At the PBEsol ΔSCF on r2SCAN+rVV10 geometries level, a surface Rh atom (bonded to H and 9 Rh; level with the adsorbate-free surface's top heavy atom; one of 2 alike) beside reacted HCOOH (split into CHO2 (on Rh) and H (on Rh)) on bare Rh(111) (coverage 1.01 per nm²) (remark: other products may be lower) shows a core-level Rh 3d5/2 binding energy (from the Fermi level, calibrated to one measured line) of 306.72 eV and a core-level Rh 3d5/2 binding-energy shift (relative to the substrate's own line) of -0.49 eV.